DFT results

Crystal; Space group; Method; Remark; Energy relative to the composition-weighted average of Ti2Br5I and Hf2Br5I in their Amm2 forms [meV per atom]
Br10 Hf1 I2 Ti3; Cm; r²SCAN; doubtful: it includes the strain energy of another functional's geometry; -31.13
Hf3TiBr10I2; Cm; r2SCAN+D3(BJ); doubtful; -36.06